Crystal	Symmetry	System	Functional	Remark	Result
Rb₂SbCl₆	Fm-3m, no. 225	neutral Cl vacancy defect, 36-atom host supercell	DFT-r2SCAN	-	average DOS within approximately ±0.4 eV of the Fermi level 0.194 states/eV per atom
Y2InCu3O6	C2/m	-	DFT-PBEsol	-	me* 0.74 m0
VTiCN	R3m, no. 160	-	DFT-PBE	-	average DOS within approximately ±0.4 eV of the Fermi level 0.445 states/eV per atom
In₂CS	R3m, no. 160	substitutional Ti on the In site (4-fold site), 1/14 substitution	DFT-PBEsol	doubtful	total magnetic moment per cell 0.926 μ_B